IrNi2RuCu2 (C2/m)
functional: r²SCAN
remark: doubtful: it includes the strain energy of another functional's geometry
formation enthalpy: 0.11 eV atom⁻¹